First-principles data

crystal; symmetry; theory; result
ZnCeKTe3; Cmcm, No. 63; r2SCAN+rVV10; "density of states effective mass for electrons 19 mₑ; 300 K effective density of conduction-band states N_C 2e+21 per cm³; gap to the next-higher conduction band in the same spin channel 0.00 eV; hole density-of-states effective mass 29 mₑ; N_V (300 K) 4e+21 per cm³; VB1–VB2 splitting in the spin channel of the VBM 0.00 eV"
HgPSe2S; P-1, No. 2; r2SCAN+rVV10; "density of states effective mass for electrons 0.50 mₑ; 300 K effective density of conduction-band states N_C 8.9e+18 per cm³; energy difference between the first and second conduction bands 0.77 eV; hole mass 0.81 mₑ; hole density-of-states effective mass 0.89 mₑ; N_V (300 K) 2.1e+19 per cm³"
TiP2O7; P2_1/c, No. 14; r²SCAN; "density of states effective mass for electrons 3.7 mₑ; 300 K effective density of conduction-band states N_C 1.8e+20 per cm³; energy difference between the first and second conduction bands 0.00 eV; hole mass 12 mₑ; hole density-of-states effective mass 11 mₑ; N_V (300 K) 9.3e+20 per cm³"
C12H24CdN10O10; P-1, No. 2; r2SCAN+rVV10; "density of states effective mass for electrons 11 mₑ; 300 K effective density of conduction-band states N_C 9.2e+20 per cm³; energy difference between the first and second conduction bands 0.26 eV; hole mass 17 mₑ; hole density-of-states effective mass 11 mₑ; N_V (300 K) 9e+20 per cm³"
VMgF5; P2_1/c, No. 14; r2SCAN+U; "density of states effective mass for electrons 25 mₑ; 300 K effective density of conduction-band states N_C 3.2e+21 per cm³; gap to the next-higher conduction band in the same spin channel 0.00 eV; energy separation to the opposite-spin conduction band minimum 1.26 eV; hole density-of-states effective mass 28 mₑ; N_V (300 K) 3.7e+21 per cm³"
NbNaK2Se4; I-42m, No. 121; r2SCAN+rVV10; "density of states effective mass for electrons 0.97 mₑ; 300 K effective density of conduction-band states N_C 2.4e+19 per cm³; energy difference between the first and second conduction bands 0.05 eV; hole mass 0.97 mₑ; hole density-of-states effective mass 1.8 mₑ; N_V (300 K) 6.2e+19 per cm³"
CoGa2IO8; Cmmm; r²SCAN; "density of states effective mass for electrons 0.50 mₑ; 300 K effective density of conduction-band states N_C 8.8e+18 per cm³; energy difference between the first and second conduction bands 0.94 eV; hole mass 4.0 mₑ; hole density-of-states effective mass 7.5 mₑ; N_V (300 K) 5.2e+20 per cm³"
Pb2K2RbF7; C2/m, No. 12; r²SCAN; "density of states effective mass for electrons 0.80 mₑ; 300 K effective density of conduction-band states N_C 1.8e+19 per cm³; energy difference between the first and second conduction bands 0.85 eV; hole mass 2.5 mₑ; hole density-of-states effective mass 2.4 mₑ; N_V (300 K) 9.1e+19 per cm³"
C7H7Cl2NO2S; P-1, No. 2; r2SCAN+rVV10; "density of states effective mass for electrons 2.4 mₑ; 300 K effective density of conduction-band states N_C 9.5e+19 per cm³; energy difference between the first and second conduction bands 0.09 eV; hole mass 8.9 mₑ; hole density-of-states effective mass 9.3 mₑ; N_V (300 K) 7.1e+20 per cm³"
AgCsH2Cl4; I222, No. 23; r2SCAN+rVV10; "density of states effective mass for electrons 0.49 mₑ; 300 K effective density of conduction-band states N_C 8.5e+18 per cm³; energy difference between the first and second conduction bands 2.09 eV; hole mass 8.5 mₑ; hole density-of-states effective mass 11 mₑ; N_V (300 K) 8.8e+20 per cm³"
monoclinic RuP4; -; r²SCAN; "density of states effective mass for electrons 3.1 mₑ; 300 K effective density of conduction-band states N_C 1.4e+20 per cm³; energy difference between the first and second conduction bands 0.35 eV; hole mass 0.59 mₑ; hole density-of-states effective mass 1.7 mₑ; N_V (300 K) 5.4e+19 per cm³"
NH2TeF5; P2_1, No. 4; r2SCAN+rVV10; "density of states effective mass for electrons 0.89 mₑ; 300 K effective density of conduction-band states N_C 2.1e+19 per cm³; energy difference between the first and second conduction bands 0.70 eV; hole mass 6.7 mₑ; hole density-of-states effective mass 5.7 mₑ; N_V (300 K) 3.5e+20 per cm³"